Within DFT (r2SCAN), orthorhombic ordered Al0.5In0.5N (space group Pmc21) is found to have a shear sound speed (polycrystalline) of 3.949 km/s and a Debye temperature from elastic constants of 560.8 K. monoclinic KSePTe (space group Cc) was studied in DFT (PBEsol), where its shear sound speed (polycrystalline) equals 0.984 km/s and its Debye temperature from elastic constants equals 100.2 K. In2CrN3 (space group C2/m) was studied in DFT (r2SCAN), where its shear sound speed (polycrystalline) equals 3.954 km/s and its Debye temperature from elastic constants equals 578.5 K. triclinic AuPbSnI7 (space group P1) was studied in MACE-MPA-0+D3(BJ) (machine-learned potential), where its shear sound speed (polycrystalline) equals 1.097 km/s and its Debye temperature from elastic constants equals 108.0 K. tetragonal AlRhPdTa (space group I4/mmm) was studied in HSEsol, where its shear sound speed (polycrystalline) equals 3.136 km/s and its Debye temperature from elastic constants equals 429.1 K. Within DFT (r2SCAN), monoclinic Ca4PI5 (space group C2/m) is found to have a shear sound speed (polycrystalline) of 1.893 km/s and a Debye temperature from elastic constants of 188.7 K. Within DFT (PBEsol), tetragonal BaSr3AsBiO (space group I4mm) is found to have a shear sound speed (polycrystalline) of 2.191 km/s and a Debye temperature from elastic constants of 232.5 K. Within DFT-LDA, BaSr2SnO (space group P4/mmm) is found to have a shear sound speed (polycrystalline) of 2.542 km/s and a Debye temperature from elastic constants of 278.7 K. Within DFT (PBEsol), Ga2Al2N3P (space group Cmm2) is found to have a shear sound speed (polycrystalline) of 4.400 km/s and a Debye temperature from elastic constants of 620.6 K. monoclinic YAcRb2Te3S (space group Pm) was studied in PET-MAD-S 1.6 (machine-learned potential), where its shear sound speed (polycrystalline) equals 1.914 km/s and its Debye temperature from elastic constants equals 188.3 K. Within DFT (PBEsol), monoclinic In2GeBr2I2 (space group C2/m) is found to have a shear sound speed (polycrystalline) of 1.250 km/s and a Debye temperature from elastic constants of 129.9 K. triclinic ordered MgSb0.25As1.75 (space group P1) was studied in DFT (PBEsol), where its shear sound speed (polycrystalline) equals 2.030 km/s and its Debye temperature from elastic constants equals 224.4 K. orthorhombic Pb4SrS5 (space group Immm) was studied in DFT (PBEsol), where its shear sound speed (polycrystalline) equals 2.141 km/s and its Debye temperature from elastic constants equals 239.8 K. hexagonal Mn6SiGe2 (space group P-62m) was studied in DFT (r2SCAN), where its shear sound speed (polycrystalline) equals 3.148 km/s and its Debye temperature from elastic constants equals 435.9 K. Within GFN1-xTB (tight binding), orthorhombic ordered Ge0.5Si4.5C (space group Pmm2) is found to have a shear sound speed (polycrystalline) of 4.661 km/s and a Debye temperature from elastic constants of 590.9 K. orthorhombic NiZnO2 (space group Pmmm) was studied in DFT (PBEsol), where its shear sound speed (polycrystalline) equals 3.270 km/s and its Debye temperature from elastic constants equals 521.1 K. Within EAM (force field), monoclinic AuAgNi8 (space group P2/m) is found to have a shear sound speed (polycrystalline) of 2.128 km/s and a Debye temperature from elastic constants of 307.3 K. trigonal ordered Ga0.5Al0.5As0.5Sb0.5 (space group P3m1) was studied in DFT (r2SCAN), where its shear sound speed (polycrystalline) equals 2.854 km/s and its Debye temperature from elastic constants equals 319.0 K. Within PET-OMat-S (machine-learned potential), monoclinic InHg2AgSe3S (space group Cm) is found to have a shear sound speed (polycrystalline) of 1.448 km/s and a Debye temperature from elastic constants of 157.8 K. tetragonal ordered Ga2GeTe0.5Se0.5 (space group I-4) was studied in PET-MAD-S 1.6 (machine-learned potential), where its shear sound speed (polycrystalline) equals 2.414 km/s and its Debye temperature from elastic constants equals 273.4 K. rhombohedral ordered In0.125Ga0.5Al0.375As (space group R3m) was studied in DFT (PBEsol), where its shear sound speed (polycrystalline) equals 2.852 km/s and its Debye temperature from elastic constants equals 330.1 K. Within DFT (PBEsol), monoclinic GaAl2InSc2N6 (space group Pm) is found to have a shear sound speed (polycrystalline) of 4.880 km/s and a Debye temperature from elastic constants of 744.1 K. Within PET-OMAD-S+D3(BJ) (machine-learned potential), triclinic ordered InPSTe2.5Se0.5 (space group P1) is found to have a shear sound speed (polycrystalline) of 1.486 km/s and a Debye temperature from elastic constants of 163.6 K. Within DFT (PBEsol), orthorhombic GaLaTe2 (space group Pmc21) is found to have a shear sound speed (polycrystalline) of 2.248 km/s and a Debye temperature from elastic constants of 243.8 K.